Calculated properties

crystal & space group & functional & formation energy [eV/atom] \\
\hline
EuZnSi & P6$_{3}$/mmc & r2SCAN meta-GGA & -0.58 \\
Ti$_{3}$Mo$_{3}$Os$_{2}$ & R32 & r2SCAN meta-GGA & -0.32 \\